Simulation summary

We ran PBEsol on a neutral Sc vacancy defect (Vac_Sc) in orthorhombic lanthanum scandium oxide (40-atom cell) and found that its net magnetic moment of the simulation cell (spin only) is 3 μ_B and its largest local magnetic moment (spin contribution) is 0.266 μ_B.